Simulation summary

formula & case & theory & remark & result \\
\hline
CC(C)O on Mo(110) & - & rev-vdW-DF2 & some starts fell apart, so it may be short-lived & net Bader charge on the adsorbate -2.26 e; work function change on adsorption (one adsorbate per 1.12 nm²) 0.22 eV; highest harmonic wavenumber of the adsorbate 1124 cm-1 \\
Ru(CO)3 adsorbed on Ru(0001) precovered with 12.6 O per nm² & 1.59 nm² cell & rev-vdW-DF2 & - & net Bader charge on the adsorbate 1.17 e; work function change on adsorption -1.12 eV; highest harmonic wavenumber of the adsorbate 2107 cm-1 \\
Si(nPr)Cl3 adsorbed on α-cristobalite SiO2(101) with 4.9 single silanols per nm² & molecular adsorbate, areal density 0.61 nm⁻² & r²SCAN+rVV10 & - & net Bader charge on the adsorbate 0.03 e; vacuum level shift on adsorption -0.04 eV \\